Simulation summary

## amorphous 1:4:1 indium-gallium-zinc oxide, Ga atom (bonded to 4 O; 3.41 Å from the defect) at interstitial H (charge +1; as a hydroxyl; nearest metals Ga at 2.4 Å, Ga at 2.4 Å, Ga at 2.8 Å, Zn at 3.0 Å and Ga at 3.1 Å)
DFT (r2SCAN) results
remark: such values missed their lab check; a learned potential made the glass
nuclear quadrupole coupling constant C_Q of ⁷¹Ga: 21.6 MHz
EFG asymmetry parameter η: 0.62

## amorphous 1:3:6 indium-gallium-zinc oxide, Ga atom (bonded to 4 O; 3.79 Å from the defect) at interstitial H (charge -1; as H on metal; nearest metals Zn at 1.6 Å, Zn at 1.7 Å, Zn at 2.9 Å, Zn at 3.1 Å and Zn at 3.2 Å)
HSE06 on r2SCAN geometries results
remark: such values missed their lab check; a learned potential made the glass; usually not the lowest form at this charge; includes a lasting rearrangement of the glass
nuclear quadrupole coupling constant C_Q of ⁷¹Ga: 18.9 MHz

## amorphous gallium zinc oxide with an atomic Ga:Zn ratio of 5:1, Ga atom (bonded to 4 O; 3.06 Å from the defect) at interstitial H (charge -1; as H on metal; nearest metals Ga at 1.5 Å, Ga at 2.4 Å, Ga at 2.6 Å, Ga at 3.0 Å and Ga at 3.1 Å)
DFT (r2SCAN) results
remark: such values missed their lab check; a learned potential made the glass; usually not the lowest form at this charge
nuclear quadrupole coupling constant C_Q of ⁷¹Ga: -18.7 MHz
EFG asymmetry parameter η: 0.75

## amorphous 1:3:2 indium-gallium-zinc oxide, Ga atom (neighbours O at 1.82, 1.82, 1.84 and 1.93 Å; nearest metal Zn at 2.82 Å; 3.68 Å from the defect) at an O vacancy (charge +2; the missing O was bonded to 1 In, 1 Ga and 2 Zn; nearest metals Ga at 2.0 Å, Zn at 2.1 Å, Zn at 2.5 Å, In at 2.7 Å and Ga at 3.5 Å)
HSE06 on r2SCAN geometries results
remark: such values missed their lab check; a learned potential made the glass; includes a lasting rearrangement of the glass; the sign means little, as η is near 1
nuclear quadrupole coupling constant C_Q of ⁷¹Ga: 13.6 MHz
EFG asymmetry parameter η: 0.92

## amorphous 2:3:1 indium-gallium-zinc oxide, Ga atom (bonded to 4 O; 2.85 Å from the defect) at an O vacancy holding one H (charge +1; as H on metal; the missing O was bonded to 2 In and 1 Ga; nearest metals Ga at 1.9 Å, In at 1.9 Å, In at 2.5 Å, Ga at 2.9 Å and Zn at 3.0 Å)
HSE06 on r2SCAN geometries results
remark: such values missed their lab check; a learned potential made the glass
nuclear quadrupole coupling constant C_Q of ⁷¹Ga: 6.4 MHz

## amorphous indium gallium oxide with an atomic In:Ga ratio of 1:1, Ga atom (bonded to 5 O at 1.85 to 2.10 Å), defect-free, quenched sample 7
HSE06 on r2SCAN geometries results
remark: such values missed their lab check; a learned potential made the glass
nuclear quadrupole coupling constant C_Q of ⁷¹Ga: -18.4 MHz

## amorphous 1:1:4 indium-gallium-zinc oxide, Ga atom (bonded to 5 O at 1.88 to 2.10 Å), defect-free, quenched sample 6
HSE06 on r2SCAN geometries results
remark: such values missed their lab check; a learned potential made the glass
nuclear quadrupole coupling constant C_Q of ⁷¹Ga: -7.6 MHz

## amorphous In-Ga oxide (In:Ga = 1:5), Ga atom (bonded to 4 O; 2.36 Å from the defect) at an O vacancy holding two H (charge 0; as two H on metals; the missing O was bonded to 1 In and 2 Ga; nearest metals Ga at 1.6 Å, Ga at 2.1 Å, In at 2.4 Å, Ga at 3.2 Å and Ga at 3.6 Å)
DFT (r2SCAN) results
remark: such values missed their lab check; a learned potential made the glass
nuclear quadrupole coupling constant C_Q of ⁷¹Ga: -17.5 MHz
EFG asymmetry parameter η: 0.46

## amorphous indium gallium oxide with an atomic In:Ga ratio of 1:2, Ga atom (neighbours O at 1.87, 1.92, 1.96 and 2.00 Å; H at 1.70 Å; nearest metal In at 3.05 Å; 1.7 Å from the defect) at an O vacancy with one H 2.7 Å away (charge -1; as H on metal; the missing O was bonded to 1 In and 2 Ga; the metals nearest to the vacant site are Ga at 0.8 Å, In at 2.3 Å, Ga at 2.8 Å, Ga at 3.2 Å and Ga at 3.5 Å)
LAK on r2SCAN geometries results
remark: such values missed their lab check; a learned potential made the glass; metals trap two of the electrons, and in HSE06 such forms are almost never as stable as charge +1
nuclear quadrupole coupling constant C_Q of ⁷¹Ga: 28.8 MHz
EFG asymmetry parameter η: 0.03

## amorphous gallium zinc oxide with an atomic Ga:Zn ratio of 1:5, Ga atom (bonded to 4 O at 1.81 to 1.85 Å), defect-free, quenched sample 6
HSE06 on r2SCAN geometries results
remark: such values missed their lab check; a learned potential made the glass
nuclear quadrupole coupling constant C_Q of ⁷¹Ga: 6.8 MHz

## amorphous indium gallium oxide with an atomic In:Ga ratio of 2:1, Ga atom (bonded to 5 O at 1.91 to 2.01 Å), defect-free, quenched sample 7
HSE06 on r2SCAN geometries results
remark: such values missed their lab check; a learned potential made the glass
nuclear quadrupole coupling constant C_Q of ⁷¹Ga: 24.8 MHz

## amorphous 1:2:1 indium-gallium-zinc oxide, Ga atom (bonded to 4 O at 1.81 to 1.87 Å) (the lower in coupling of 2 such), defect-free, quenched sample 6
DFT (r2SCAN) results
remark: such values missed their lab check; a learned potential made the glass
nuclear quadrupole coupling constant C_Q of ⁷¹Ga: 10.7 MHz
EFG asymmetry parameter η: 0.47